Calculated properties

| Crystal | Space group | Theory | Remark | Result |
|---|---|---|---|---|
| TiRhCu₂Ni₂ | Imm2 | PBEsol | - | computed band gap 0.0 eV |
| CdGeBr₄ | C2/m | LDA | - | volume 27 Å³/atom |
| Cu₆S₅Se | C222 | LDA | - | density of states within about 0.4 eV of the Fermi level 0.750 states/eV per atom |
| C₅H₈BrIN₂OSe | P1̄ | r²SCAN | doubtful: it includes the strain energy of another functional's geometry | energy of formation -0.3 eV/atom |